DFT results

Compound; Space group; Method; Remark; Energy relative to the ordered P2/c structure [meV/atom]
Mo1 O4 Pt1; Pnc2, #30; MS-PBEl; doubtful: it includes the strain energy of another functional's geometry; 30.00
O4 W1 Zn1; P1, #1; mBEEF; doubtful: it includes the strain energy of another functional's geometry; 91.62